Computed values

r²SCAN + spin-orbit coupling predicts that Ag5BiSe4 [Immm] (remark: The undoped crystal's own electrons and holes change the coefficient by 10 μV/K or more up to 10¹⁹ per cm³ at 300 K, up to 10²⁰ at 600 K and up to 10²⁰ at 900 K, and the second set's often at heavier doping and lower temperature too. Those values, of which some even have their sign reversed, hang on the gap, and on giving electrons and holes the same relaxation time. r2SCAN usually makes a gap too narrow. HSE06 gives these bands a gap of 0.43 eV) has an intrinsic c-axis conductivity normalised by the relaxation time τ at 300 K of 0.019 ×10¹⁸ per Ω m s, an intrinsic c-axis conductivity normalised by the relaxation time τ at 600 K of 0.18 ×10¹⁸ per Ω m s and an intrinsic c-axis conductivity normalised by the relaxation time τ at 900 K of 0.74 ×10¹⁸ per Ω m s.
r²SCAN + spin-orbit coupling predicts that Sr2CaAs2 [Ibam] has an undoped electrical conductivity over relaxation time along the a axis at 900 K of 0.00038 ×10¹⁸ per Ω m s, an intrinsic electrical conductivity in the b direction divided by the relaxation time at 900 K of 0.00075 ×10¹⁸ per Ω m s and an intrinsic c-axis conductivity normalised by the relaxation time τ at 900 K of 0.00065 ×10¹⁸ per Ω m s.